Calculated properties

## OH-terminated α-cristobalite SiO2(101) with 4.9 single Si-OH groups per nm², band of the C-H stretch of CH bonded to two C and O (2 modes per cell) at the reacting site after the step O-SiMe3* + [AlMe2(OiPr)]2 → O-Al2Me3(OiPr)2* + SiMe4 (earlier: SiMe3(NMe2) binds at O-H and loses NMe2 as HNMe2), cell area 1.6 nm²
rev-vdW-DF2 results
remark: not checked against measurements; the product may have lower forms
integrated IR absorption intensity per cell, polarised along the surface normal: 7.0 km/mol